[DD-PBE0 on HSE06 geometries] monoclinic ZrO2 (P21/c, no. 14), lanthanum-yttrium pair (La_Zr–Y_Zr), charge -1, spin 1/2, about C1 symmetry, nucleus: Zr with 7 O at 2.02 to 2.37 Å, 2.08 Å from the atom with the most spin (remark: this charge is never the stable one): quadrupolar coupling constant of ⁹¹Zr = -45.9 MHz, net spin within the atom's Voronoi cell = -0.016 electrons
[PBEsol on HSE06 geometries] orthorhombic HfO2 (Pca21, no. 29), zirconium-zirconium pair (Zr_Hf–Zr_Hf), charge -1, spin 1/2, about C1 symmetry, nucleus: Zr with 7 O at 2.08 to 2.40 Å, part of the defect, 3.23 Å from the atom with the most spin (remark: not checked against measurements; the electron may be partly the host's own): quadrupolar coupling constant of ⁹¹Zr = -16.0 MHz
[DD-PBE0 on HSE06 geometries] HfZrO4 (Pc), Mg on Hf's site next to N on O's site, polar orthorhombic phase, Hf and Zr in alternate (001) planes, charge +2, spin 1/2, on the O site with 2 Hf and 1 Zr at a mean 2.11 Å, about C1 symmetry, nucleus: Zr with 7 O at 2.09 to 2.29 Å, 3.02 Å from the atom with the most spin: quadrupolar coupling constant of ⁹¹Zr = -32.6 MHz, net spin within the atom's Voronoi cell = 0.011 electrons
[HSE06 hybrid DFT] tetragonal ZrSiO4 (I41/amd, no. 141), vacancy on the zirconium sublattice, charge -1, spin 1/2, about C1 symmetry, nucleus: Zr with 8 O at 1.98 to 2.38 Å, 2.38 Å from the atom with the most spin (remark: this charge is never the stable one; the state is in doubt): quadrupolar coupling constant of ⁹¹Zr = -48.7 MHz, EFG asymmetry parameter η = 0.74, net spin within the atom's Voronoi cell = -0.009 electrons, s-projected spin magnetization within the atom's PAW sphere = -0.002 electrons, N_p↑ − N_p↓ in the atom's PAW sphere = -0.001 electrons, d-orbital spin population in the atom's PAW sphere = -0.006 electrons